Computed values

Q: What does r²SCAN give for RbTaF6 [R-3]?
A: The high-frequency dielectric constant ε$_∞$ is 2.12, the frequency of the lowest-lying optic mode at the zone centre is 74 cm^-1 and the top of the phonon spectrum at Γ with the LO–TO correction applied is 687 cm^-1.

Task: estimate the r²SCAN result for orthorhombic LiAgCl$_2$ [#31].
Answer: high-frequency dielectric constant ε$_∞$ 2.96, frequency of the lowest-lying optic mode at the zone centre 19 cm^-1, top of the phonon spectrum at Γ with the LO–TO correction applied 399 cm^-1 and average frequency of the IR-active modes 81 cm^-1

Task: estimate the r²SCAN result for rhombohedral BaCO$_3$ [#160].
Answer: high-frequency dielectric constant ε$_∞$ 2.78, frequency of the lowest-lying optic mode at the zone centre 151 cm^-1, top of the phonon spectrum at Γ with the LO–TO correction applied 1525 cm^-1 and average frequency of the IR-active modes 167 cm^-1

Task: estimate the HSE06 result for LiGaGe-type LiZnSb.
Answer: high-frequency dielectric constant ε$_∞$ 13.83, frequency of the lowest-lying optic mode at the zone centre 65 cm^-1 and top of the phonon spectrum at Γ with the LO–TO correction applied 264 cm^-1

Task: estimate the r²SCAN result for hexagonal elpasolite Cs$_2$NaAlF$_6$.
Answer: high-frequency dielectric constant ε$_∞$ 2.17, frequency of the lowest-lying optic mode at the zone centre 58 cm^-1 and top of the phonon spectrum at Γ with the LO–TO correction applied 636 cm^-1

Task: estimate the r²SCAN result for Li4CoAl3O8 [R-3m].
Answer: high-frequency dielectric constant ε$_∞$ 3.48, frequency of the lowest-lying optic mode at the zone centre 250 cm^-1, top of the phonon spectrum at Γ with the LO–TO correction applied 807 cm^-1 and average frequency of the IR-active modes 351 cm^-1

Task: estimate the r²SCAN result for tetragonal NaLaO$_2$ [#141].
Answer: high-frequency dielectric constant ε$_∞$ 3.64, lowest optical phonon frequency 79 cm^-1 and maximum vibrational wavenumber 556 cm^-1

Q: What does r²SCAN give for rhombohedral NaTaO$_3$ [#161]?
A: The high-frequency dielectric constant ε$_∞$ is 4.61, the frequency of the lowest-lying optic mode at the zone centre is 77 cm^-1, the top of the phonon spectrum at Γ with the LO–TO correction applied is 953 cm^-1 and the average frequency of the IR-active modes is 107 cm^-1.

Q: What does r²SCAN give for LaLuO3 [Pnma]?
A: The high-frequency dielectric constant ε$_∞$ is 4.37, the frequency of the lowest-lying optic mode at the zone centre is 76 cm^-1, the top of the phonon spectrum at Γ with the LO–TO correction applied is 633 cm^-1 and the average frequency of the IR-active modes is 123 cm^-1.

Q: What does r²SCAN give for cubic CaPdTe [#216]?
A: The high-frequency dielectric constant ε$_∞$ is 11.00.

Task: estimate the PBEsol result for monoclinic Li$_2$MgGeO$_4$ [#12].
Answer: high-frequency dielectric constant ε$_∞$ 3.62, frequency of the lowest-lying optic mode at the zone centre 111 cm^-1, top of the phonon spectrum at Γ with the LO–TO correction applied 750 cm^-1, static birefringence 2.68 and frequency of the softest polar mode 148 cm^-1

Task: estimate the r²SCAN result for trigonal RbTlS [#156].
Answer: high-frequency dielectric constant ε$_∞$ 5.05, frequency of the lowest-lying optic mode at the zone centre 63 cm^-1 and top of the phonon spectrum at Γ with the LO–TO correction applied 236 cm^-1

Task: estimate the r²SCAN result for monoclinic HgPtS$_2$ [#12].
Answer: high-frequency dielectric constant ε$_∞$ 9.96

Task: estimate the r²SCAN result for cubic Cs$_2$RbBiF$_6$ [#225].
Answer: high-frequency dielectric constant ε$_∞$ 2.26, frequency of the lowest-lying optic mode at the zone centre -77 cm^-1 and top of the phonon spectrum at Γ with the LO–TO correction applied 469 cm^-1

Q: What does r²SCAN give for K2Lu2SnO6 [Cmcm]?
A: The high-frequency dielectric constant ε$_∞$ is 3.22, the frequency of the lowest-lying optic mode at the zone centre is 30 cm^-1 and the top of the phonon spectrum at Γ with the LO–TO correction applied is 569 cm^-1.

Q: What does r²SCAN give for BiAuO2 [P21/m]?
A: The high-frequency dielectric constant ε$_∞$ is 6.70, the frequency of the lowest-lying optic mode at the zone centre is 57 cm^-1, the top of the phonon spectrum at Γ with the LO–TO correction applied is 648 cm^-1 and the average frequency of the IR-active modes is 73 cm^-1.

Q: What does r²SCAN give for Li2SbAsTe4 [R-3m]?
A: The high-frequency dielectric constant ε$_∞$ is 18.92.

Q: What does r²SCAN give for RbLu2F7 [Cccm]?
A: The high-frequency dielectric constant ε$_∞$ is 2.15, the frequency of the lowest-lying optic mode at the zone centre is -46 cm^-1 and the top of the phonon spectrum at Γ with the LO–TO correction applied is 573 cm^-1.

Task: estimate the r²SCAN result for CuTaCl6 [R-3].
Answer: high-frequency dielectric constant ε$_∞$ 6.41, lowest optical phonon frequency 26 cm^-1, top of the phonon spectrum at Γ with the LO–TO correction applied 375 cm^-1 and frequency of Cu vibrating in phase with its periodic images 69 cm^-1

Task: estimate the HSE06 result for tetragonal Rb$_2$LiBiF$_6$ [#123].
Answer: high-frequency dielectric constant ε$_∞$ 2.31, lowest optical phonon frequency -103 cm^-1 and maximum vibrational wavenumber 457 cm^-1

Task: estimate the r²SCAN result for Rb2HfO3 [Cmcm].
Answer: high-frequency dielectric constant ε$_∞$ 2.97, frequency of the lowest-lying optic mode at the zone centre 20 cm^-1 and top of the phonon spectrum at Γ with the LO–TO correction applied 746 cm^-1

Task: estimate the r²SCAN result for trigonal TlNi$_2$S$_3$ [#164].
Answer: high-frequency dielectric constant ε$_∞$ 19.71, frequency of the lowest-lying optic mode at the zone centre 43 cm^-1 and top of the phonon spectrum at Γ with the LO–TO correction applied 376 cm^-1

Task: estimate the r²SCAN result for orthorhombic Cs$_2$NiP$_2$ [#63].
Answer: high-frequency dielectric constant ε$_∞$ 7.19

Task: estimate the r²SCAN result for rhombohedral Pb$_2$SeI$_2$ [#166].
Answer: high-frequency dielectric constant ε$_∞$ 8.07